Calculated properties

Task: estimate the bond-order (force field) result for Cd3SeTe2 [Imm2] (sheared by +3.6% between the [010] and [100] axes).
Answer: strain energy 1.776 meV atom⁻¹ and τ_shear 0.496 GPa

Q: What does LDA give for CaMgNH [I4_1md] ((100) plane strained biaxially by -1.5%)?
A: The strain energy is 3.195 meV atom⁻¹ and the mean in-plane stress (negative in compression) is -2.814 GPa.

Q: What does PBE give for YNbN2S [P-6m2] (+0.5% uniaxial strain along [0001])?
A: The strain energy is 0.170 meV atom⁻¹ and the applied uniaxial stress (σ > 0 for tension) is 0.843 GPa.

Task: estimate the LDA result for GeGa2Te4 [R3m] (-0.8% biaxial strain in the (0001) plane).
Answer: strain energy 1.023 meV atom⁻¹ and mean in-plane stress (negative in compression) -0.849 GPa

Q: What does EAM (force field) give for Fe2PtPd3Ni2 [Pmm2] ((001) plane strained biaxially by +1.6%)?
A: The strain energy is 2.623 meV atom⁻¹ and the mean in-plane stress (negative in compression) is 1.918 GPa.

Task: estimate the PET-MAD-S 1.6 (machine-learned potential) result for CdHg2Zn2S5 [Imm2] ((010) biaxial strain, ε∥ = +1.5%, ε⊥ = 0).
Answer: strain energy 4.339 meV atom⁻¹ and mean in-plane stress (negative in compression) 1.928 GPa

Task: estimate the rev-vdW-DF2 result for D019 Ti3Ga (uniaxially strained by +1.5% along [11-20]).
Answer: strain energy 1.011 meV atom⁻¹ and applied uniaxial stress (σ > 0 for tension) 1.647 GPa

Task: estimate the PBEsol result for MgZn3O4 [P-4m2] (uniaxially strained by +4.5% along [110]).
Answer: strain energy 4.791 meV atom⁻¹ and applied uniaxial stress (σ > 0 for tension) 3.186 GPa

Task: estimate the GFN1-xTB (tight binding) result for GeSi7 [Pm] (+1.2% uniaxial strain along [001]).
Answer: strain energy 1.216 meV atom⁻¹ and applied uniaxial stress (σ > 0 for tension) 1.458 GPa

Q: What does PET-OMAD-S (machine-learned potential) give for La2O2Se [P-3m1] ((10-10) plane strained biaxially by -0.5%)?
A: The strain energy is 0.494 meV atom⁻¹ and the mean in-plane stress (negative in compression) is -0.738 GPa.

Task: estimate the PET-OMAD-S (machine-learned potential) result for SnSiGe2 [R3m] (+2% biaxial strain in the (10-10) plane).
Answer: strain energy 6.701 meV atom⁻¹ and mean in-plane stress (negative in compression) 2.150 GPa

Task: estimate the SevenNet-0 (machine-learned potential) result for CsSrBr3 [Pnma] ((001) plane strained biaxially by +3%).
Answer: strain energy 4.928 meV atom⁻¹ and mean in-plane stress (negative in compression) 0.627 GPa